At the r2SCAN level, Sc5Si6 in Cmmm, #65 shows an elastic constant (C11) of 225 GPa, an elastic constant (C12) of 39.8 GPa, an elastic constant (C13) of 78.1 GPa, an elastic constant (C22) of 253 GPa, an elastic constant (C23) of 45.4 GPa and an elastic constant (C33) of 160 GPa. At the r2SCAN level, Pt8Si2B in C2/m shows an elastic constant (C46) of -48.7 GPa. At the r²SCAN+rVV10 level, C8H24As6BiN2RbS12 in R-3, #148 shows an elastic constant (C11) of 35.9 GPa, an elastic constant (C12) of 7.2 GPa, an elastic constant (C13) of 7.2 GPa, an elastic constant (C33) of 31.2 GPa, an elastic constant (C44) of 8.1 GPa and an elastic constant (C14) of -1.5 GPa. At the r2SCAN level, CuMg3Sn2S8 in Imm2, #44 shows an elastic constant (C11) of 93.7 GPa, an elastic constant (C12) of 46.9 GPa, an elastic constant (C13) of 53.6 GPa, an elastic constant (C22) of 118 GPa, an elastic constant (C23) of 63.9 GPa and an elastic constant (C33) of 90.6 GPa.